* AlH2(dmap) adsorbed on Al-terminated NiAl(100), dmap: 1-dimethylamino-2-propoxide: rev-vdW-DF2 shortest bond from adsorbate Al to surface Al 2.51 Å, shortest bond from adsorbate Al to surface Ni 2.91 Å, shortest bond from adsorbate O to surface Al 1.87 Å, shortest bond from adsorbate H to surface Al 1.69 Å, longest C-C bond length within the adsorbate 1.53 Å, Al-O bond length within the adsorbate 1.90 Å
* AlCl4 adsorbed on Al-terminated Ni2Al3(10-11): rev-vdW-DF2 (remark: some starts fell apart, so it may be short-lived) shortest bond from adsorbate Al to surface Al 2.68 Å, shortest bond from adsorbate Cl to surface Al 2.28 Å, longest Al-Cl bond length within the adsorbate 2.59 Å